Computed values

According to CCSD(T)//ωB97X-D3(BJ), the gas-phase DI channel e⁻ + ClO2F → 2e⁻ + ClOF⁺ + O (remark: not checked against measurements) has a thermodynamic threshold (T = 0 K) of 13.73 eV.